Simulation summary

Compound & Symmetry & Case & Method & Result \\
\hline
CdC5N4H5Cl3 & P2_1/c, #14 & - & r2SCAN meta-GGA & electronic part of the relative permittivity at the r²SCAN level 3.26 \\
GaAlSe3 & Cc & Ru on Ga's site & the study of a defect in HSE06 (with r2SCAN+rVV10's lattice and size correction) & donor level below the CBM (HSE06) 1.80 eV; defect acceptor ionization energy EA − EV calculated with HSE06 1.47 eV; HSE06 depth of the defect's deepest level from the nearer band edge 1.06 eV \\
AgMg2GaTe4 & I-42m, #121 & - & HSE06 hybrid DFT & calculated lowest direct bandgap 2.18 eV \\
Pd2PtCd & Cmmm & (110) surface & r2SCAN meta-GGA & surface energy 1.34 J m⁻² \\